Calculated properties

amorphous InGaZnO4 of low density (5.24 g/cm³), O atom (bonded to 1 In and 2 Ga; 3.72 Å from the defect) at interstitial H (charge -1; as a hydroxyl; nearest metals Zn at 2.5 Å, In at 2.5 Å, In at 2.6 Å, Zn at 2.6 Å and In at 3.6 Å) / HSE06 on r2SCAN geometries (remark: such values missed their lab check; a learned potential made the glass; metals trap two of the electrons, and in HSE06 such forms are almost never as stable as charge +1; includes a lasting rearrangement of the glass) / ¹⁷O quadrupolar coupling constant C_Q: -5.56 MHz